{"compound": "AgCuMg2K2Se4", "space_group": "P-1, triclinic", "method": "GGA-PBEsol", "remark": "doubtful: the cell and its end members may not have kept one structure", "energy of mixing from KMgCuSe2 and KMgAgSe2 in the P2/c structure [meV/atom]": -0.744}